Simulation summary

[DFT (PBEsol)] VCo2Ge (Fm-3m), at a pressure of 4 GPa: length of lattice vector a = 5.658 Å, density = 8.853 g/cc, mean nearest-neighbor separation = 2.450 Å, minimum first-shell distance around Ge = 2.450 Å, longest Ge bond length in the first coordination shell = 2.450 Å, volume strain εV = -1.708 %